Within MACE-MPA-0 (machine-learned potential), Mn2Al in Fmmm is found to have a volume of 11.7 Å³/atom.
A neutral Fe vacancy (site 1 of 5) in SrFe12O19 in P63/mmc (64-atom cell, from the pure elements) was studied in r2SCAN+rVV10 (remark: doubtful: it includes the strain energy of another functional's geometry), where its formation energy equals 3.88 eV.
Within HSE06, the (100) facet of Cd2BeSeTe2 in I-4m2, No. 119 (10.6 Å thick film) is found to have an ionization energy of 5.60 eV.
Within BEEF-vdW, a neutral Al-on-Mg antisite (Al_Mg) in Al9Sc2Mg in P4/mmm, No. 123 (supercell size: 48 atoms) is found to have a density of states within about 0.4 eV of the Fermi level of 0.391 states/eV per atom.
A Se substitutional on O (Se_O) (site 3 of 3) in RuLaBa2O6 in P-1, No. 2 (1 in every 24 substituted) was studied in HSE06 (remark: not the ground state), where its theoretical widest gap near the Fermi level equals 2.043 eV, its theoretical gap between filled and empty levels equals 2.043 eV, its net spin moment of the cell equals 12 μB and its largest spin moment on one atom equals 1.876 μB.
Within r2SCAN, the (110) facet of BiAu in Fm-3m, No. 225 (10.3 Å thick film) is found to have a work function of 4.51 eV.
Within r2SCAN, a Ga substitutional on Cu (Ga_Cu) in Cr2CuTe4 in I41/amd, No. 141 (1 in every 4 substituted) is found to have a lattice constant a of 7.981 Å, a lattice constant c of 11.28 Å, a mean distance from the doped site to its 4 nearest neighbours of 2.639 Å and a change in volume per atom of 2.151 %.
Within HSE06, a Se substitutional on Cl (Se_Cl) (next to 3 K, 1 Rb and 2 Tl) in TlK2RbCl4 in P2/m, No. 10 (1 in every 16 substituted) is found to have a substitution energy of 2.92 eV.
Within BEEF-vdW, a neutral U-site vacancy (V_U) in Re7U4Si6 in Im-3m, No. 229 (34-atom supercell, referenced to the pure elements) (remark: doubtful: it includes the strain energy of another functional's geometry) is found to have a formation energy of 4.16 eV.
Al2IrCr in Fm-3m, No. 225 was studied in PET-OMat-S (machine-learned potential), where its volume equals 13.9 Å³/atom.
The (110) facet of Cu4BaP2 in C2/m, No. 12 (7.6 Å thick film) was studied in HSEsol+SOC, where its work function equals 4.64 eV.
Within BLYP, ZnCoRhTa in F-43m, No. 216 is found to have a density of states within about 0.2 eV of the Fermi level of 0.712 states/eV per atom, a mean Fermi velocity of 2.609 10⁵ m/s, a spin polarisation near the Fermi level of 24.30 % and a largest spin moment on one atom of 0.562 μB.
Pd3ScCa2As4 in P-4m2, No. 115 was studied in BEEF-vdW, where its density of states within about 0.4 eV of the Fermi level equals 0.370 states/eV per atom.
Within r2SCAN, a Sn substitutional on Al (Sn_Al) in AlZn8Sc3 in R3m, No. 160 (1 in every 4 substituted) is found to have a substitution energy of 0.35 eV.
Within PBEsol, the (100) facet of MnK2I5 in I4mm, No. 107 (8.3 Å thick film) is found to have a largest spin moment on one atom of 3.768 μB.
Within SOGGA, a Pb substitutional on Sn (Pb_Sn) in SnCu2Au2 in P4/mbm, No. 127 (1 in every 6 substituted) is found to have a density of states within about 0.4 eV of the Fermi level of 0.273 states/eV per atom.